Simulation summary

Crystal  Method  Remark  Result
reaction Zr(CH3NCH2)(N(CH3)2)2(Cp)* → Zr(N(CH3)2)2(Cp)* + CH3NCH2* on Si-terminated ZrSi2(021) (axes c < a < b)  harmonic transition-state theory on r²SCAN+rVV10//rev-vdW-DF2  the same calculation in rev-vdW-DF2 missed its lab check on barriers  log10 of the forward rate constant in s⁻¹ (200 °C) 0.9; log10 of the forward rate constant in s⁻¹ (300 °C) 3.0; log10 of the forward rate constant in s⁻¹ (400 °C) 4.5; log10 of the backward rate constant in s⁻¹ (300 °C, per site at unit coverages) -2.6
Al(CH3)I2(ads) → Al(CH3)I(ads) + I(ads) on Al-terminated θ-phase CuAl2(001)  harmonic transition-state theory on rev-vdW-DF2  this method missed its lab check on barriers  log10 of the forward rate constant in s⁻¹ (200 °C) 10.7; log10 of the forward rate constant in s⁻¹ (300 °C) 11.1; log10 of the forward rate constant in s⁻¹ (400 °C) 11.4; log10 of the backward rate constant in s⁻¹ (300 °C, per site at unit coverages) 11.2; log10 of the reaction probability per collision from the gas (300 °C) 0.0
breakdown of CH2C(O)CHC(C)O already adsorbed on ruthenium (0001) into CH2C(CH)O* and CCO*  harmonic transition-state theory on RPBE//rev-vdW-DF2  -  log10 of the forward rate constant in s⁻¹ (200 °C) 7.9; log10 of the forward rate constant in s⁻¹ (300 °C) 9.1; log10 of the forward rate constant in s⁻¹ (400 °C) 9.9; log10 of the backward rate constant in s⁻¹ (300 °C, per site at unit coverages) 4.4
dissociation of adsorbed SiCl(CH3)2 into adsorbed Si(CH3)2 and Cl on Cu(111)  harmonic transition-state theory on rev-vdW-DF2  this method missed its lab check on barriers  log10 of the forward rate constant in s⁻¹ (200 °C) 10.6; log10 of the forward rate constant in s⁻¹ (300 °C) 11.1; log10 of the forward rate constant in s⁻¹ (400 °C) 11.4; log10 of the backward rate constant in s⁻¹ (300 °C, per site at unit coverages) 11.8
H atom transfer from adsorbed SiH2I to the Si-terminated (112) surface of tetragonal WSi2, leaving SiHI*  harmonic transition-state theory on optB88-vdW//rev-vdW-DF2  the same calculation in rev-vdW-DF2 missed its lab check on barriers  log10 of the forward rate constant in s⁻¹ (200 °C) 6.9; log10 of the forward rate constant in s⁻¹ (300 °C) 7.8; log10 of the forward rate constant in s⁻¹ (400 °C) 8.4; log10 of the backward rate constant in s⁻¹ (300 °C, per site at unit coverages) 5.0
decomposition of adsorbed CH3C to adsorbed CH3 and adsorbed atomic carbon on the Pt(111) surface  harmonic transition-state theory on optB88-vdW//rev-vdW-DF2  the same calculation in rev-vdW-DF2 missed its lab check on barriers  log10 of the forward rate constant in s⁻¹ (200 °C) -6.3; log10 of the forward rate constant in s⁻¹ (300 °C) -2.9; log10 of the forward rate constant in s⁻¹ (400 °C) -0.5; log10 of the backward rate constant in s⁻¹ (300 °C, per site at unit coverages) 3.9
surface reaction Mo(NH2)I(ads) → Mo(NH2)(ads) + I(ads) on the Mo/N-terminated (001) plane of β-Mo2N  harmonic transition-state theory on RPBE//rev-vdW-DF2  the program warned about an electronic state  log10 of the forward rate constant in s⁻¹ (200 °C) 8.1; log10 of the forward rate constant in s⁻¹ (300 °C) 8.9; log10 of the forward rate constant in s⁻¹ (400 °C) 9.4
elementary step cyclo[C(CH2CH3)(SiH)CHCHCHCH]* → C5H4Et* + SiH* on the silicon-terminated CoSi2(111) surface  harmonic transition-state theory on rev-vdW-DF2  this method missed its lab check on barriers; the barrier may be too low, as DFT didn't follow the whole path  log10 of the forward rate constant in s⁻¹ (200 °C) 5.4; log10 of the forward rate constant in s⁻¹ (300 °C) 6.6; log10 of the forward rate constant in s⁻¹ (400 °C) 7.4; log10 of the backward rate constant in s⁻¹ (300 °C, per site at unit coverages) 5.2
splitting of SiBr3N(CH3)2* into N(CH3)2* and SiBr3* on the NbSi2(10-12) surface with silicon as the outermost layer  harmonic transition-state theory on optB88-vdW//rev-vdW-DF2  the same calculation in rev-vdW-DF2 missed its lab check on barriers  log10 of the forward rate constant in s⁻¹ (200 °C) 1.8; log10 of the forward rate constant in s⁻¹ (300 °C) 3.8; log10 of the forward rate constant in s⁻¹ (400 °C) 5.1; log10 of the backward rate constant in s⁻¹ (300 °C, per site at unit coverages) -5.6; log10 of the reaction probability per collision from the gas (300 °C) -7.5
surface reaction C2H5_ads → CH3_ads + CH2_ads at the Co/Si-terminated (100) surface of CoSi  harmonic transition-state theory on RPBE//rev-vdW-DF2  -  log10 of the forward rate constant in s⁻¹ (200 °C) -1.6; log10 of the forward rate constant in s⁻¹ (300 °C) 0.9; log10 of the forward rate constant in s⁻¹ (400 °C) 2.7; log10 of the backward rate constant in s⁻¹ (300 °C, per site at unit coverages) 3.3
the reaction CH3O* → HCHO* + H* on Al-terminated γ-TiAl(110)  harmonic transition-state theory on optB88-vdW//rev-vdW-DF2  the same calculation in rev-vdW-DF2 missed its lab check on barriers  log10 of the forward rate constant in s⁻¹ (200 °C) -2.2; log10 of the forward rate constant in s⁻¹ (300 °C) 0.3; log10 of the forward rate constant in s⁻¹ (400 °C) 2.0; log10 of the backward rate constant in s⁻¹ (300 °C, per site at unit coverages) -1.1
dissociation of adsorbed HN(CH3)2 into adsorbed CH3NHCH2 and H on Ni(111)  harmonic transition-state theory on r²SCAN+rVV10//rev-vdW-DF2  the same calculation in rev-vdW-DF2 missed its lab check on barriers  log10 of the forward rate constant in s⁻¹ (200 °C) 4.9; log10 of the forward rate constant in s⁻¹ (300 °C) 6.2; log10 of the forward rate constant in s⁻¹ (400 °C) 7.2; log10 of the backward rate constant in s⁻¹ (300 °C, per site at unit coverages) 5.3; log10 of the reaction probability per collision from the gas (300 °C) -0.2